compound; case; theory; remark; ionization potential [eV]
gallium monoselenide; 2D sheet, parallel-stacked bilayer with Se in the hollow position; r²SCAN+D3(BJ); -; 5.7
platinum ditelluride; 2D sheet, parallel bilayer, Te-on-Te stacking; PBE+D3(BJ); -; 4.4
molybdenum(IV) selenide; 2D sheet; PBE+D3(BJ); -; 5.3
InGaS₂; 2D sheet, 180°-twisted bilayer, S-on-In stacking; PBE+D3; doubtful; 6.3
platinum(IV) selenide; 2D sheet, double layer, interlayer rotation 180°, Se over a subsurface Se site; DFT (PBE); doubtful; 4.8
In2SeS; sheet, two layers, turned 180°, Se over S; HSE06@PBE; doubtful; 6.6
BiSbSe₂Te; 2D sheet, 180°-twisted bilayer, Se-on-Te stacking; PBE+D3(BJ); -; 5.3
MoSeTe; 2D sheet, 2L, parallel, top-layer Se over bottom-layer Te; HSE06 hybrid DFT; doubtful; 4.5
cadmium difluoride; 2D sheet, untwisted bilayer, F over a subsurface F site of the other layer; PBE+D3(BJ); -; 8.8
Sb₂SeTe₂; 2D sheet, 2L, twist angle 0°, Se aligned over a subsurface Te atom; PBE+D3(BJ); doubtful; 4.4
InGaSTe; sheet; HSE06 hybrid DFT; doubtful; 5.7
WSTe; sheet, two layers, parallel, S over Te; r2SCAN meta-GGA; doubtful; 3.1